Ti3Si (P42/n): calculated and measured properties

### Lattice constant a
| source | value | notes |
|---|---|---|
| r2SCAN meta-GGA | 10.13 Å | calculated |
| measured | 10.206 Å | Ti3P type |

### Lattice constant c
| source | value | notes |
|---|---|---|
| r2SCAN meta-GGA | 5.065 Å | calculated |
| measured | 5.069 Å | Ti3P type |